| Formula | Symmetry | Case | Method | Remark | Result |
|---|---|---|---|---|---|
| Co₂Cu₃Ni₃ | Pm, No. 6 | - | EAM (force field) | without LO-TO splitting | highest optical phonon frequency at Γ 306 cm-1 |
| Pb₄SnSe₃Te₂ | I4mm, No. 107 | - | PBEsol | doubtful: the gap is so narrow that the bands may be crossed or inverted | calculated minimum direct band gap 0.089 eV |
| Ti₄CoZn₃ | P4/mmm, No. 123 | - | HSE12 | - | calculated electronic band gap 0.00 eV |
| RuPt | P4/mmm | +3.38% shear strain between [001] and [100] | LDA (VWN) | - | electronic DOS in a window of about ±0.2 eV centered on the Fermi energy 1.393 states/eV per atom; average v_F 4.667 10⁵ m/s |